Simulation summary

Task: estimate the the study of a defect (r²SCAN+rVV10, along one configuration coordinate) result for P on S's site in LiAl2AsS2 (space group I-4m2).
Answer: room-temperature linewidth of the acceptor emission band 0.40 eV and Huang-Rhys factor of the defect 11.0

Task: estimate the the study of a defect (r²SCAN, along one configuration coordinate) result for P on S's site in MgCdBe2S4 (space group P21).
Answer: room-temperature linewidth of the acceptor emission band 0.41 eV and Huang-Rhys factor of the defect 10.9